Simulation summary

CdHgTe2 (P3m1), -2% biaxial strain in the (0001) plane / HSE06 / calculated bandgap energy 0.42 eV
ScGe2SbS5, two-dimensional crystal, uniaxial Δa/a0 = -2%, with a the shortest lattice vector / HSE06 (remark: doubtful) / electron affinity χ 5.60 eV
WMo3Te8 (Pmm2, No. 25), +2% [100] uniaxial strain, lateral dimensions fixed / rev-vdW-DF2 / average nearest-neighbor distance 2.732 Å / shortest Te nearest-neighbour distance 2.731 Å / distance from Te to its farthest first-shell neighbor 2.747 Å
CaAl2CGe (P3m1, No. 156) / PBE / calculated bandgap energy 0.00 eV